Computed values

Bi2FeAlO6 [R3] | GGA-PBEsol (remark: doubtful) | electron band mass 5.39 m_e
Al₃PN₂ [Cmc2₁], under uniaxial strain of -4.5% in the [001] direction | HSE06@PBE | theoretical band-gap energy 2.9 eV
SiGe2N4 [P21/m] | GGA-PBEsol | cell parameter a 7.879 Å | unit-cell parameter b 3.022 Å | c lattice constant 7.911 Å | crystal density 4.650 g/cc | average distance from each atom to its closest neighbor 1.777 Å | β (conventional cell) 119.6 °
SnSi5 [P3m1], +0.5% biaxial strain in the (0001) plane | GGA-PBEsol (remark: doubtful: the gap is so narrow that the bands may be crossed or inverted) | theoretical band-gap energy 0.1 eV
TaSbSe₅ [Pm], at 2 GPa | LDA | volume per atom 26 Å3/atom
B1 AlN, -1% biaxial strain parallel to (111) | GW (G0W0 from PBE) | theoretical band-gap energy 6.2 eV; vs measured: unstrained AlN (2H, P63mc): band gap 6.2 eV (direct)
Te₃O₄ [Pmmm] | PBE+D3(BJ) | cell parameter a 5.491 Å | unit-cell parameter b 6.425 Å | c lattice constant 8.555 Å | crystal density 4.917 g/cc | average distance from each atom to its closest neighbor 2.086 Å | minimum distance from Te to its nearest neighbors 1.996 Å
Pt₄SiGe₅ [Imm2], using the Sn₄SiGe₅ cell parameters | r²SCAN (remark: doubtful: a control may not isolate what it is meant to, or may not be quite as described) | average distance from each atom to its closest neighbor 2.413 Å | average Pt-site bond length (4 nearest neighbors) 2.439 Å
NbWMo [P3m1], -3% biaxial strain in the (0001) plane | GGA-PBEsol (remark: doubtful: the average over energy may be far from the value at the Fermi level itself, and can even change the other way) | mean density of states in a window of roughly ±0.2 eV centred on EF 0.481 states/eV per atom
HfCrSb₂ [P3̄m1], +2% biaxial strain parallel to (0001) | LDA | mean density of states in a window of roughly ±0.4 eV centred on EF 0.617 states/eV per atom | highest spin magnetic moment among all atomic sites 2.367 Bohr magnetons | elastic strain energy 4.490 meV/atom | mean in-plane stress (negative in compression) 1.520 GPa
ZnCdTe₂ [P4̄m2], at 3 GPa | r²SCAN | cell parameter a 4.370 Å | c lattice constant 6.276 Å | crystal density 5.998 g/cc | average distance from each atom to its closest neighbor 2.654 Å | minimum distance from Cd to its nearest neighbors 2.769 Å | longest center-to-vertex distance in the Cd coordination polyhedron 2.769 Å
ScBN₂ [P3m1] | GGA-PBE | lowest zone-center optical phonon frequency (negative if imaginary) 29.60 cm^-1 | average ε∞ 7.615 | static refractive index n(0) averaged over directions 2.760 | refractive index difference ne − no -0.169